When the 11 non-hydroxyl O atoms (those within 4 Å of the defect) at interstitial H (charge -1; as a hydroxyl; nearest metals Zn at 2.3 Å, Zn at 2.6 Å, In at 2.9 Å, In at 3.0 Å and In at 3.3 Å) in InGaZnO4 (amorphous, low density, 5.24 g/cm³) is calculated with r2SCAN (remark: not checked against measurements; a learned potential made the glass; metals trap two of the electrons, and in HSE06 such forms are almost never as stable as charge +1; without the cell's charged background, about 0.2 eV higher per unit of positive charge), the average initial-state O 1s core-level binding energy shift relative to the same atoms in the defect-free structure is 0.02 eV.